DFT results

We ran DD-RSH-CAM with spin-orbit coupling on ordered AuBr₀.₅Cl₀.₅ (Pmma, orthorhombic) and found that its theoretical difference between the lowest direct and fundamental band gaps (E_dir − Eg) in DD-RSH-CAM is 0.14 eV.
We ran DD-RSH-CAM with spin-orbit coupling on Ga₂BAs₃O₁₂ (C2, monoclinic) and found that its theoretical difference between the lowest direct and fundamental band gaps (E_dir − Eg) in DD-RSH-CAM is 0.06 eV.
We ran DD-RSH-CAM with spin-orbit coupling on CdGaSbS₄ (I4̄, tetragonal) and found that its theoretical difference between the lowest direct and fundamental band gaps (E_dir − Eg) in DD-RSH-CAM is 0.33 eV.
When Cs₂Pb₂ClF₅ (Imm2, orthorhombic) is calculated with DD-RSH-CAM with spin-orbit coupling, the theoretical difference between the lowest direct and fundamental band gaps (E_dir − Eg) in DD-RSH-CAM is 0.03 eV.
When Sn₃TeSe₅ (P31m, trigonal) is calculated with DD-RSH-CAM with spin-orbit coupling, the theoretical difference between the lowest direct and fundamental band gaps (E_dir − Eg) in DD-RSH-CAM is 0.36 eV.
We ran DD-RSH-CAM with spin-orbit coupling on NaAsSeS (Cc, monoclinic) and found that its theoretical difference between the lowest direct and fundamental band gaps (E_dir − Eg) in DD-RSH-CAM is 0.00 eV.
When InGa₂Se₂S (P1, triclinic) is calculated with DD-RSH-CAM with spin-orbit coupling, the theoretical difference between the lowest direct and fundamental band gaps (E_dir − Eg) in DD-RSH-CAM is 0.00 eV.
When cotunnite (lead dichloride) (Pnma, orthorhombic) is calculated with DD-RSH-CAM with spin-orbit coupling, the theoretical difference between the lowest direct and fundamental band gaps (E_dir − Eg) in DD-RSH-CAM is 0.19 eV.